First-principles data

With DFT-HSE06, we obtain for a film with its surfaces parallel to the (110) planes of RuCrNbTa (≈11 Å thick, Cr → V substitution at the outermost Cr sites) a density of states within about 0.2 eV of the Fermi level of 0.463 states/eV per atom, a spin polarisation near the Fermi level of -11.73 % and a largest spin moment on one atom of 2.088 μB.
Calculations on the (110) surface of BaYIn2 [P4/mmm] (13.8 Å film) with WC yield a density of states within about 0.2 eV of the Fermi level of 0.804 states/eV per atom.
Calculations on the (11-20) surface of AuSn2Sb [R-3m] (6.3 Å film) with DFT-PBEsol yield a density of states within about 0.2 eV of the Fermi level of 0.505 states/eV per atom.
With HSEsol, we obtain for the (001) face of Al<sub>3</sub>V<sub>2</sub> [P4<sub>1</sub>32] (8.3 Å thick layer) a density of states within about 0.2 eV of the Fermi level of 0.545 states/eV per atom.
Calculations on the (10-11) face of Hf<sub>4</sub>C<sub>3</sub> [R-3m] (8.5 Å thick layer) with N12 yield a density of states within about 0.2 eV of the Fermi level of 0.672 states/eV per atom.
With OFR2, we obtain for the (100) surface of Ca6Zn5Sn [Immm] (7.7 Å film) a density of states within about 0.2 eV of the Fermi level of 0.744 states/eV per atom.
With TM, we obtain for the (10-11) face of Sn<sub>4</sub>AgRh<sub>2</sub> [R-3m] (3.6 Å thick layer) a density of states within about 0.2 eV of the Fermi level of 0.680 states/eV per atom.
With DFT (LDA), we obtain for Cu<sub>2</sub>ScMg [P6<sub>3</sub>/mmc] a density of states within about 0.2 eV of the Fermi level of 0.725 states/eV per atom.
With DFT-HSE06, we obtain for the (100) face of W<sub>4</sub>Ta [I4/m] (7.1 Å thick layer) a density of states within about 0.2 eV of the Fermi level of 0.602 states/eV per atom.
With DFT-PBEsol, we obtain for CuPt<sub>4</sub> [R-3m] a density of states within about 0.2 eV of the Fermi level of 1.323 states/eV per atom, a shear modulus (Hill average) of 73.34 GPa, a Young's modulus (Hill average) of 201.5 GPa, an elastic constant C11 of 420.8 GPa, an elastic constant C12 of 208.5 GPa and an elastic constant C13 of 190.9 GPa.
Calculations on the (100) face of NiPt<sub>2</sub>Fe [I-4m2] (5.6 Å thick layer) with DFT-HSE06 yield a density of states within about 0.2 eV of the Fermi level of 0.335 states/eV per atom and a largest spin moment on one atom of 3.649 μB.
Calculations on Rh<sub>2</sub>WMg [P4/mmm] with DFT-r2SCAN yield a density of states within about 0.2 eV of the Fermi level of 0.570 states/eV per atom and a mean Fermi velocity of 5.883 10⁵ m/s.